Calculated properties

compound; case; method; remark; quadrupole coupling eQVzz/h of ⁹¹Zr [MHz]; net spin on the atom (in its Voronoi cell) [electrons]
baddeleyite (zirconia); complex formed by a substitutional scandium impurity at the zirconium site and a substitutional niobium impurity at the zirconium site, charge +1, spin 1/2, about C1 symmetry, nucleus: Zr with 7 O at 2.06 to 2.26 Å, 2.26 Å from the atom with the most spin; DD-PBE0 on HSE06 geometries; a lower, rearranged state exists; -31.6; -0.013